Computed values

RbFeF4 (P4/mmm) by HSE06 → spin-alignment-induced bandgap narrowing in HSE06 1.32 eV, FM-state bandgap (HSE06) 3.60 eV
orthorhombic calcium manganite by HSE06 → spin-alignment-induced bandgap narrowing in HSE06 0.36 eV, FM-state bandgap (HSE06) 1.85 eV
SmTbMn2O6 (P21/m) by HSE06 (remark: 4f levels left out) → spin-alignment-induced bandgap narrowing in HSE06 0.83 eV, FM-state bandgap (HSE06) 1.75 eV
K2MnCl2F4 (I4/mmm) by HSE06 → spin-alignment-induced bandgap narrowing in HSE06 0.22 eV, FM-state bandgap (HSE06) 3.17 eV
GaCrO3 (R3c) by HSE06 → spin-alignment-induced bandgap narrowing in HSE06 0.23 eV, FM-state bandgap (HSE06) 4.42 eV
normal spinel zinc ferrite by HSE06 → spin-alignment-induced bandgap narrowing in HSE06 0.41 eV, FM-state bandgap (HSE06) 2.43 eV
Mn4SiO4(TeO3)Br2 (P21/m) by HSE06 → spin-alignment-induced bandgap narrowing in HSE06 0.19 eV, FM-state bandgap (HSE06) 3.55 eV
Rb3FeF6 (Fm-3m) by HSE06 → spin-alignment-induced bandgap narrowing in HSE06 0.01 eV, FM-state bandgap (HSE06) 5.23 eV